harmonic transition-state theory on RPBE//rev-vdW-DF2 predicts that the reaction HCOOH* → HCOO* + H* on Mo(110) precovered with 2.3 acac per nm² (1.75 nm² cell, acac: acetylacetonate) (remark: the layer has a lower arrangement that the search missed; any barrier to entering the layer is left out) has a log10 of the reactive sticking coefficient at 300 °C, neglecting site blocking by the layer of -9.0.

harmonic transition-state theory on rev-vdW-DF2 gives HCOOH* → HCOO* + H* on acac-precovered Ir(111) (3.1 acac/nm²) (1.61 nm² cell, acac: acetylacetonate) (remark: this method missed its lab check on clean surfaces' barriers; the layer has a lower arrangement that the search missed; counts from the reactant's rearranged layer; the top may be too high, as its layer is in a higher form than the reactant's; the search may have missed a lower arrangement of the layer; any barrier to entering the layer is left out) a log10 of the reactive sticking coefficient at 300 °C, neglecting site blocking by the layer of -4.8.

harmonic transition-state theory on rev-vdW-DF2 gives the reaction Rh(Me-amd)(CO)2* → Rh(CO)2* + Me-amd* on Rh(111) precovered with 10.2 H per nm² (1.57 nm² cell, Me-amd: N,N'-dimethylacetamidinate) (remark: this method missed its lab check on clean surfaces' barriers; the barrier may be far too high, as the path may not begin at the reactant's lowest pose; DFT didn't follow the whole path; may be too fast, as any rise to the separated fragments isn't counted) a log10 of the reactive sticking coefficient at 300 °C, neglecting site blocking by the layer of 0.0.

harmonic transition-state theory on rev-vdW-DF2 predicts that the reaction Ru(cymene)(tmm)* → Ru(cyclo[C(CH(CH3)2)CHCHC(CH2)CHCH])(tmm)* + H* on Ru(0001) precovered with 5.0 O per nm² (1.59 nm² cell, cymene: p-cymene, tmm: trimethylenemethane) (remark: this method missed its lab check on clean surfaces' barriers; any barrier to entering the layer is left out; may be too fast, as any rise to the separated fragments isn't counted) has a log10 of the reactive sticking coefficient at 300 °C, neglecting site blocking by the layer of 0.0.